the gas-phase dissociative electron attachment e⁻ + SiBrI2 → SiBrI + I⁻ by CCSD(T)//ωB97X-D3(BJ) (remark: not checked against measurements) → thermodynamic threshold energy at 0 K -1.53 eV
the gas-phase dissociative electron attachment e⁻ + SiHCl3 → SiCl3⁻ + H by ωB97M-V//ωB97X-D3(BJ) (remark: not checked against measurements) → thermodynamic threshold energy at 0 K 0.90 eV
reaction CBr2I2(g) + e⁻ → CBr2I⁻(g) + I(g) by B2GP-PLYP-D3(BJ)//ωB97X-D3(BJ) (remark: not checked against measurements) → thermodynamic threshold energy at 0 K -0.62 eV
gas-phase ion-pair formation e⁻ + AlF3(py) → AlF3⁻ + pyridine⁺ + e⁻, py: pyridine by ωB97M-V//ωB97X-D3(BJ) (remark: not checked against measurements) → thermodynamic threshold energy at 0 K 10.12 eV
gas-phase dissociative ionization e⁻ + AlMe2(CF3) → AlMe2 + CF3⁺ + 2 e⁻ by PBE0-D3(BJ)//ωB97X-D3(BJ) (remark: not checked against measurements) → thermodynamic threshold energy at 0 K 12.40 eV
the gas-phase ion-pair formation e⁻ + LaI3 → LaI2⁺ + I⁻ + e⁻ by r2SCAN-D4//ωB97X-D3(BJ) (remark: not checked against measurements) → thermodynamic threshold energy at 0 K 6.78 eV
the gas-phase dissociative ionization e⁻ + Os(OH)4 → Os(OH)3⁺ + OH + 2 e⁻ by ωB97M-V//ωB97X-D3(BJ) (remark: not checked against measurements; a ground state's spin is unsure) → thermodynamic threshold energy at 0 K 10.97 eV
electron-impact ion-pair formation from gas-phase GaH(OH2) giving Ga(OH2)⁺ and H⁻ by r2SCAN-D4//ωB97X-D3(BJ) (remark: not checked against measurements) → thermodynamic threshold energy at 0 K 7.40 eV
gas-phase electron-impact dissociative ionization GeH3 + e⁻ → H⁺ + GeH2 + 2e⁻ by PBE0-D3(BJ)//ωB97X-D3(BJ) (remark: not checked against measurements) → thermodynamic threshold energy at 0 K 16.09 eV
reaction AlOF2(g) + e⁻ → AlOF⁻(g) + F(g) by PBE0-D3(BJ)//ωB97X-D3(BJ) (remark: not checked against measurements) → thermodynamic threshold energy at 0 K 3.24 eV
e + CF3CH2CH3 → H + CH3CHCF3+ + 2e (dissociative ionization, gas phase), parent molecule: 1,1,1-trifluoropropane by B2GP-PLYP-D3(BJ)//ωB97X-D3(BJ) (remark: this method's mean absolute error is over its lab check's limit) → thermodynamic threshold energy at 0 K 13.06 eV
gas-phase ion-pair formation e⁻ + dmamp → (CH3)2NCH2C(CH3)2⁺ (rearranged) + O⁻ + e⁻, parent molecule: 1-dimethylamino-2-methyl-2-propoxyl radical by CCSD(T)//ωB97X-D3(BJ) (remark: not checked against measurements) → thermodynamic threshold energy at 0 K 7.89 eV
gas-phase dissociative ionization e⁻ + SiMe2(SiMe3) → SiMe(SiMe3)⁺ + CH3 + 2 e⁻ by CCSD(T)//ωB97X-D3(BJ) (remark: not checked against measurements) → thermodynamic threshold energy at 0 K 9.99 eV
the gas-phase dissociative electron attachment e⁻ + V(NEtMe)4 → V(NEtMe)3⁻ + NEtMe by PBE0-D3(BJ)//ωB97X-D3(BJ) (remark: not checked against measurements) → thermodynamic threshold energy at 0 K 2.14 eV
the gas-phase ion-pair formation e⁻ + BH2(NH3) → BH(NH3)⁺ + H⁻ + e⁻ by r2SCAN-D4//ωB97X-D3(BJ) (remark: not checked against measurements) → thermodynamic threshold energy at 0 K 9.68 eV
gas-phase DEA reaction Si(SiH3)F2 + e⁻ → Si(SiH3)F + F⁻ by r2SCAN-D4//ωB97X-D3(BJ) (remark: not checked against measurements) → thermodynamic threshold energy at 0 K 2.38 eV
gas-phase dissociative electron attachment e⁻ + InMe2(CF3) → InMe2 + CF3⁻ by CCSD(T)//ωB97X-D3(BJ) (remark: not checked against measurements) → thermodynamic threshold energy at 0 K 1.08 eV
the gas-phase dissociative electron attachment e⁻ + GeHI3 → GeI3 + H⁻ by CCSD(T)//ωB97X-D3(BJ) (remark: not checked against measurements) → thermodynamic threshold energy at 0 K 2.29 eV
gas-phase ion-pair formation e⁻ + AlMe2(PH3) → AlMe2⁻ + PH3⁺ + e⁻ by B2GP-PLYP-D3(BJ)//ωB97X-D3(BJ) (remark: not checked against measurements) → thermodynamic threshold energy at 0 K 9.28 eV
the gas-phase ion-pair formation e⁻ + Si(OtBu)3 → Si(OtBu)2⁺ + OtBu⁻ + e⁻ by B2GP-PLYP-D3(BJ)//ωB97X-D3(BJ) (remark: not checked against measurements) → thermodynamic threshold energy at 0 K 9.00 eV
gas-phase ion-pair formation e⁻ + Si(O)MeCl → SiOCl⁻ + CH3⁺ + e⁻ by ωB97M-V//ωB97X-D3(BJ) (remark: not checked against measurements) → thermodynamic threshold energy at 0 K 10.22 eV
the gas-phase dissociative ionization e⁻ + Re(OH) → Re + OH⁺ + 2 e⁻ by r2SCAN-D4//ωB97X-D3(BJ) (remark: not checked against measurements; includes a large, rough spin-orbit shift) → thermodynamic threshold energy at 0 K 16.79 eV
reaction AlFBr2(g) + e⁻ → AlFBr⁻(g) + Br(g) by CCSD(T)//ωB97X-D3(BJ) (remark: not checked against measurements) → thermodynamic threshold energy at 0 K 1.93 eV
electron-impact ion-pair formation from gas-phase HfCl2(OH)2 giving HfCl(OH)2⁺ and Cl⁻ by ωB97M-V//ωB97X-D3(BJ) (remark: not checked against measurements) → thermodynamic threshold energy at 0 K 8.62 eV
gas-phase ion-pair formation e⁻ + SnMe3(Me-amd) → SnMe3⁺ + Me-amd⁻ + e⁻, Me-amd: N,N'-dimethylacetamidinato by B2GP-PLYP-D3(BJ)//ωB97X-D3(BJ) (remark: not checked against measurements) → thermodynamic threshold energy at 0 K 7.80 eV
gas-phase DEA reaction AlH3(CO) + e⁻ → AlH2(CO) + H⁻ by ωB97M-V//ωB97X-D3(BJ) (remark: not checked against measurements) → thermodynamic threshold energy at 0 K 2.47 eV
gas-phase dissociative ionization e⁻ + MoCl4(NCMe)2 → MoCl4(NCMe)⁺ + MeCN + 2 e⁻, NCMe: acetonitrile by r2SCAN-D4//ωB97X-D3(BJ) (remark: not checked against measurements) → thermodynamic threshold energy at 0 K 8.42 eV
electron-impact ion-pair formation from gas-phase TeH(CF3) giving Te(CF3)⁺ and H⁻ by ωB97M-V//ωB97X-D3(BJ) (remark: not checked against measurements) → thermodynamic threshold energy at 0 K 11.22 eV
gas-phase ion-pair formation e⁻ + RhCp(CO)(CNMe) → RhCp(CNMe)⁻ + CO⁺ + e⁻, CNMe: methyl isocyanide by B2GP-PLYP-D3(BJ)//ωB97X-D3(BJ) (remark: not checked against measurements; spin-contaminated) → thermodynamic threshold energy at 0 K 15.58 eV
gas-phase dissociative electron attachment e⁻ + Hf(NH2)2(NMe2)2 → Hf(NH2)2(NMe2)⁻ + NMe2 by ωB97M-V//ωB97X-D3(BJ) (remark: not checked against measurements) → thermodynamic threshold energy at 0 K 3.88 eV
dissociative electron attachment to gas-phase CF2BrCF2Br giving CF2BrCFBr⁻ (a weakly bound complex of fragments) + F, parent molecule: 1,2-dibromotetrafluoroethane by r2SCAN-D4//ωB97X-D3(BJ) (remark: not checked against measurements) → thermodynamic threshold energy at 0 K 2.09 eV
the gas-phase dissociative ionization e⁻ + SbI → Sb⁺ + I + 2 e⁻ by B2GP-PLYP-D3(BJ)//ωB97X-D3(BJ) (remark: not checked against measurements; an atom's spin-orbit lowering may be too small) → thermodynamic threshold energy at 0 K 10.70 eV